We ran DFT-LDA on orthorhombic Ge2 Si3 Sn1 (Imm2) (-2.4% uniaxial strain along [100]) and found that its calculated band gap Eg is 0.18 eV.
We ran HSE06@PBE on Sn2SiGeO8 (Cmmm) (at 8 GPa) and found that its calculated band gap Eg is 3.74 eV.
When 10H-zinc monosulfide (P6₃mc) (+4.5% uniaxial strain along [0001]) is calculated with GGA-PBE, the ⟨ε⊥⟩ is -0.926 %.
We ran GGA-PBE on a 2D sheet of Hf1 Te4 W1 (+1% biaxial strain in its plane) and found that its work function is 5.07 eV.
We ran r²SCAN on chalcostibite-type copper antimony diselenide (+3% biaxial strain in the (001) plane) and found that its energy difference ΔE with respect to the unstrained lattice is 10.13 meV/atom and its mean biaxial stress (tension positive) is 2.154 GPa.
We ran PBE+D3(BJ) on trigonal Mo1 Re1 S3 Te1 (P3m1) and found that its unit-cell edge length a is 3.286 Å, its c-axis lattice parameter is 12.21 Å, its density is 7.354 g/cc and its average nearest-neighbor distance ⟨dNN⟩ is 2.451 Å.
When cubic Ca1 La1 Ni2 S6 (Fm3̄m) is calculated with GGA-PBEsol, the cell volume per atom is 17.9 Å³/atom.
When Mn3Co2PtGe6 (Cmmm) is calculated with optB88-vdW, the net spin moment is 0.43 Bohr magnetons per atom.
When 1T-niobium(IV) telluride (P3̄m1) (+3.38% shear strain between [1-100] and [0001]) is calculated with PBE+D3(BJ), the lowest Γ-point phonon frequency excluding acoustic modes (imaginary reported as negative) is 109.7 cm⁻¹.
When hexagonal Re1 S1 Se1 (P6₃mc) is calculated with PBE+D3(BJ), the lowest Γ-point phonon frequency excluding acoustic modes (imaginary reported as negative) is 24.93 cm⁻¹.
When GaAl5N6 (R3) is calculated with SevenNet-l3i5 (machine-learned potential), the cell volume per atom is 10.8 Å³/atom.
When monoclinic Nb1 O8 Ti1 W2 (P2/m) (+2% biaxial strain in the (010) plane) is calculated with GGA-PBEsol, the maximum distance from Ti to its first-shell neighbors is 2.050 Å and the out-of-plane strain ε⊥ for the (010) orientation is -1.575 %.